First-principles data

Task: estimate the r2SCAN+rVV10 result for BeHg3Te4 (P-43m).
Answer: atomic volume 31.3 Å³/atom

Task: estimate the r2SCAN+rVV10 result for ZrTi2O (Cmmm).
Answer: E_f -1.59 eV per atom

Q: What does the study of a defect (r2SCAN+rVV10, against HSE06's band edges, with one trapped carrier's self-interaction removed) give for Ta replacing Se in Au2O10Se3 (Cmc2_1)?
A: The ΔHf of the defect at EF = E_VBM + Eg/2 in its most favorable growth limit is 1.82 eV.

Task: estimate the r2SCAN result for a (10-12)-oriented LuN3Zn3 surface (P6_3/mmc).
Answer: surface formation energy 1.48 J/m2

Q: What does HSE06 give for RbCO2N5 (Cc)?
A: The calculated Eg is 4.27 eV.

Q: What does r2SCAN+rVV10 give for a (010)-oriented wurtz-stannite Ag2CdS4Si surface?
A: The ionization potential is 5.69 eV.

Task: estimate the r2SCAN result for La4O19Re6 (I23).
Answer: E_f -2.47 eV per atom

Task: estimate the HSE06 result for AsCdGaS (R3m).
Answer: magnetic moment per atom 0.00 Bohr magnetons per atom